{"formula": "orthorhombic Ru₃NiAl₄", "sg": "#65", "xc": "PET-OMat-S (machine-learned potential)", "bulk modulus B [GPa]": 181}
{"formula": "tetragonal Sr₃Au₂Fe₂O₅Se₂", "sg": "#139", "xc": "r2SCAN meta-GGA", "ΔH_f [eV/atom]": -1.79}
{"formula": "monoclinic Hf₃SSe₃Te₂", "sg": "#8", "xc": "DFT-LDA", "remark": "doubtful: it includes the strain energy of another functional's geometry", "ΔH_f [eV/atom]": -1.25}
{"formula": "monoclinic AgCNS", "case": "uniaxial [100] strain of +3%", "xc": "N12-SX", "calculated smallest valence-to-conduction band gap at the same k-point [eV]": 3.722}
{"formula": "trigonal LiVTe₂", "sg": "#164", "xc": "GGA-PBEsol", "volume [A^3/atom]": 21.1}
{"formula": "trigonal ZrHfSnS₆", "sg": "#156", "xc": "BEEF-vdW", "hole conductivity effective mass (directional harmonic mean) [mₑ]": 0.429, "Hill-averaged shear modulus G_H [GPa]": 16.97, "Young's modulus E in the Hill approximation [GPa]": 42.08, "elastic stiffness constant C11 [GPa]": 120.0, "elastic stiffness constant C12 [GPa]": 24.70}
{"formula": "MgLi2GeS4", "sg": "I-42m", "xc": "HSE06 hybrid DFT", "volume [A^3/atom]": 20.6}
{"formula": "monoclinic SrCaBi₄O₈", "sg": "#8", "xc": "r2SCAN meta-GGA", "remark": "doubtful", "hole conductivity effective mass (directional harmonic mean) [mₑ]": 1.835}
{"formula": "orthorhombic Au₃TaSe₄", "sg": "#44", "xc": "GGA-PBEsol", "volume [A^3/atom]": 25.4}
{"formula": "Co3Pt4Cu", "sg": "P4/mmm", "xc": "HSE03", "volume [A^3/atom]": 14.1}
{"formula": "orthorhombic Pb₂Sn₂STe₃", "sg": "#47", "xc": "TASK", "electron band mass [mₑ]": 0.14}
{"formula": "Mg3CdSn2Se6", "sg": "P4mm", "xc": "rev-vdW-DF2", "ΔH_f [eV/atom]": -0.56}